Formula & Case & Functional & Remark & Quadrupole coupling C_Q of ¹¹⁵In [MHz] \\
\hline
amorphous InGaZnO4 (a-InGaZnO4) & In atom (bonded to 6 O; 2.71 Å from the defect) at interstitial H (charge -1; as H on metal; nearest metals Ga at 1.6 Å, Ga at 2.6 Å, In at 2.7 Å, Zn at 2.9 Å and Ga at 3.0 Å) & LAK on r²SCAN geometries & such values missed their lab check, which had only other elements; a learned potential made the glass; usually not the lowest form at this charge & 181 \\